| crystal | symmetry | theory | result |
|---|---|---|---|
| Zn2YBaGe2 | P-3m1 | MACE-MPA-0 (machine-learned potential) | elastic constant C44 33.66 GPa; Poisson's ratio (Hill average) 0.240; longitudinal speed of sound in a polycrystal 4.058 km/s; transverse speed of sound in a polycrystal 2.374 km/s; elastic Debye temperature 272.4 K |
| InCuIrZr | F-43m | DFT (PBEsol) | elastic constant C44 73.27 GPa; Drude plasma energy (mean over directions) 4.168 eV; resistivity times mean free path, ρλ (mean over directions) 11.82 10⁻¹⁶ Ω m²; Poisson's ratio (Hill average) 0.388; longitudinal speed of sound in a polycrystal 4.417 km/s; transverse speed of sound in a polycrystal 1.893 km/s |